Simulation summary

non-crystalline Al2O3 layer over a non-crystalline In3GaZn2O8 underlayer, O atom (bonded to 1 N at 1.39 Å and 2 Ga at 1.92 to 2.02 Å; bonded to the added N; 1.9 Å into the amorphous In3GaZn2O8 from the interface) at an O vacancy with added NH (charge +6; 0.6 Å into the amorphous In3GaZn2O8 from the interface) in a stack by HSE06 hybrid DFT (remark: one small model of the interface; includes a wider rearrangement of the stack; an unsure alignment; atoms move off their sites; the passivant doesn't stay bonded at the defect) => ground-state intrinsic atomic orbital charge q_IAO of O -0.44 e
cubic Y2O3 (Ia-3), F on O's site next to Hf on Y's site, charge -2, spin 1, on the Y site with 6 O at a mean 2.28 Å, about C1 symmetry, nucleus: Y with 5 O at 2.23 to 2.38 Å, with the most spin by DD-PBE0 on HSE06 geometries => spin-up minus spin-down electron count in the atom's Voronoi cell 0.210 electrons
ClF3 adsorbed on Si(111), with one Cl on each top Si atom, coverage 0.87 per nm², intact by r2SCAN+rVV10 (remark: at best metastable, as a reacted form is lower in r2SCAN+rVV10) => slab deformation energy 0.01 eV, adsorbate distortion energy 0.00 eV, interaction energy between the deformed adsorbate and the deformed surface -0.25 eV, non-local van der Waals contribution to the adsorption energy -0.14 eV, ZPE change on adsorption 0.01 eV, ω_max of the adsorbate (harmonic) 723 cm⁻¹
bare Ag(111), ordered monolayer of the phosphonic acid C6H7O3P (R-PO(OH)2 → RPO3* + H2, R = phenyl), 3.47 molecules per nm², 1 per cell by optB88-vdW on rev-vdW-DF2 geometries (remark: not checked against measurements) => reaction energy per molecule relative to the uncoated surface and gas-phase molecules (negative = favorable) -0.54 eV
beta-gallium sesquioxide (C2/m, No. 12), Li_Ga–Al_Ga pair, charge 0, spin 1, on the Ga site with 4 O at a mean 1.84 Å and the Ga site with 6 O at a mean 2.00 Å, about C1 symmetry, nucleus: Al with 6 O at 1.88 to 1.99 Å, part of the defect, 3.65 Å from the atom with the most spin by DD-PBE0 on HSE06 geometries => ²⁷Al nuclear quadrupole coupling constant (NQCC) 2.69 MHz, spin-up minus spin-down electron count in the atom's Voronoi cell -0.006 electrons
otherwise clean GaAs(001) with the β2(2×4) reconstruction, reaction C2H5* + H* → C2H6(g) (recombinative desorption) at a threefold atom at the trench's edge and the dimer atom that it bears (Ga-C2H5 and As-H), surface supercell of 2.55 nm² by r2SCAN+rVV10 (remark: the surface rearranged as it relaxed) => d(C–H) at the TS (bond formed) 1.62 Å, d(Ga–C) at the TS (bond cleaved) 2.15 Å, d(As–H) at the TS (bond cleaved) 1.81 Å, lower bound on ν_imag at the transition state 1143 cm⁻¹
Hf(NH3)Br2 on the Hf/N-terminated (100) surface of HfN by RPBE//rev-vdW-DF2 (remark: the same calculation in rev-vdW-DF2 missed its lab check) => formation energy relative to Hf(s), HBr(g), NH3(g) and H2(g) -4.00 eV
hydroxylated monoclinic HfO2(-111), with 2.3 terminal OH and 2.3 bridging OH per nm², band of the scissor of CH2 bonded to C and Si (one mode per cell) at the reacting site after the step O-H* + Si(nPr)Cl3 → O-Si(nPr)Cl2* + HCl, 1.3 nm² cell by r2SCAN+rVV10 (remark: such values missed their lab check in r2SCAN+rVV10; the product may have lower forms) => vibrational frequency in the harmonic approximation 1432 cm⁻¹
surface reaction Si2H6* → SiH3SiH2* + H* over CoSi(100) (Co/Si termination) at a Me-amd coverage of 3.2 per nm², 1.56 nm² cell, Me-amd: N,N'-dimethylacetamidinate by optB88-vdW//rev-vdW-DF2 (remark: the same calculation in rev-vdW-DF2 missed its lab check on clean surfaces' barriers; it may split as it lands; the layer has a lower arrangement that the search missed) => transition-state energy relative to the adsorbed reactant 0.13 eV
Os (P63/mmc), Rh on Os's site at the I2 stacking fault on (0001) by r2SCAN meta-GGA => Bader charge on Rh at the site closest to the fault plane -0.12 e, nearest-neighbor distance of Rh on the site nearest the fault plane 2.687 Å, QTAIM charge of Rh at a site remote from the fault -0.12 e, nearest-neighbor distance of Rh far from the fault 2.684 Å, V_rel (far from the fault) -0.3 Å3
HCOOH(ads) → CHOH(ads) + O(ads) on acetylacetonate-covered Ru(10-15) (1.8 ligands/nm²), 1.69 nm² cell, acac: acetylacetonate by r2SCAN+rVV10//rev-vdW-DF2 (remark: the same calculation in rev-vdW-DF2 missed its lab check on clean surfaces' barriers; the barrier may be far too high, as the path may not begin at the reactant's lowest pose; the barrier may be too low, as DFT didn't follow the whole path; any barrier to entering the layer is left out) => apparent activation energy relative to the gas-phase reactant -1.01 eV
clean Co(0001) surface, O atom (in C4O4W; bonded to C, and to Co of the surface) of the adsorbed product of the step W(CO)5* → W(CO)4* + CO* (earlier: W(CO)6 dissociates at its bond to CO), surface coverage 1.19 nm⁻² by r2SCAN ΔSCF on r2SCAN+rVV10 geometries (remark: its lab check passed, but had no case like this; the product may have lower forms) => BE(O 1s) relative to the Fermi edge with single-line experimental calibration 531.02 eV